{"compound": "lone Pt atom on a substrate-free pristine 1T-TiS2 single layer", "method": "RPBE on r2SCAN+rVV10 geometries", "remark": "not checked against measurements", "penetration barrier through the sheet from the landing site [eV]": 1.94}
{"compound": "a-InGaZnO4", "system": "O atom (bonded to 2 Ga and 1 Zn; 3.58 Å from the defect) at interstitial H (charge -1; as H on metal; nearest metals In at 1.7 Å, Ga at 1.9 Å, Ga at 2.9 Å, In at 3.4 Å and In at 3.5 Å)", "method": "DFT (r2SCAN)", "remark": "such values missed their lab check; a learned potential made the glass; usually not the lowest form at this charge", "¹⁷O quadrupolar coupling constant C_Q [MHz]": 5.75, "asymmetry parameter η of the electric field gradient tensor": 0.66}
{"compound": "otherwise H-terminated 4H-SiC(000-1) with bilayer steps", "system": "reaction C2H2(g) → C2H2* (addition to dangling bonds; one C atom bonds to the bare site) at a bare Si atom at a step's edge, H bonded to a neighbouring Si, A = 2.62 nm² per cell", "method": "RPBE//r2SCAN+rVV10", "remark": "not checked against measurements", "E_ads before reaction (negative = bound) [eV]": 0.04, "energy of reaction, from isolated reactants to product [eV]": -0.57}
{"compound": "reaction CH3C(CH3)N* + O* → CH3C(CH2)N* + OH* on the Ni(111) surface", "method": "r2SCAN+rVV10//rev-vdW-DF2", "remark": "not checked against measurements", "reaction energy with each species adsorbed separately [eV]": 0.19}
{"compound": "HfO2", "space_group": "Pca21", "system": "N on O's site next to Si on Hf's site, in its lowest form at each charge", "method": "DD-r2SCAN", "remark": "its two charges lie on unlike sites or axes; not checked against measurements", "trap level Et − Ev (+/-) [eV]": 2.69, "pressure coefficient of ε(+1/-1) − EV [meV/GPa]": 6, "pressure coefficient of the (+1/-1) transition level relative to the conduction band, as depth below the CBM [meV/GPa]": 5}
{"compound": "a-In2O3", "system": "O atom (bonded to 4 In; 2.45 Å from the defect) at interstitial H (charge -1; as H on metal; nearest metals In at 1.8 Å, In at 2.3 Å, In at 2.5 Å, In at 2.5 Å and In at 3.2 Å)", "method": "LAK on r2SCAN geometries", "remark": "such values missed their lab check; a learned potential made the glass; usually not the lowest form at this charge", "¹⁷O quadrupolar coupling constant C_Q [MHz]": 1.92}
{"compound": "α-beryllia", "system": "Li interstitial (Li_i), net charge +1 e", "method": "hybrid DFT (HSE06)", "Li–O interatomic distance (3 closest O neighbours) [Å]": 1.77, "Li–O stretching force constant for the 3 nearest O neighbors [eV/Å²]": 5.1, "Li–Be interatomic distance (3 closest Be neighbours) [Å]": 1.90, "Li–Be stretching force constant for the 3 nearest Be neighbors [eV/Å²]": 6.5, "d(Li–O) for the 4th–6th nearest O atoms [Å]": 2.02, "Li–O stretching force constant for the 4th to 6th nearest O atoms [eV/Å²]": -0.1}
{"compound": "the reaction Co(CH2CHCH2)* → Co* + CH2CHCH2* on Co/Si-terminated CoSi(100)", "method": "RPBE//rev-vdW-DF2", "remark": "DFT didn't follow the whole path", "ETS − EIS, with the adsorbed reactant as initial state [eV]": 1.06}